First-principles data

TaPd [#129], uniaxial ε_[100] = +2%, ε⊥ = 0
functional: r2SCAN
DOS near EF (about ±0.2 eV): 0.519 states/eV per atom
⟨vF⟩: 4.663 10⁵ m/s
E_strained − E_unstrained: 5.565 meV per atom
axial stress under uniaxial loading (tensile positive): 5.393 GPa

K4Na2PBi [#187]
functional: HSE06
calculated bandgap energy: 0.47 eV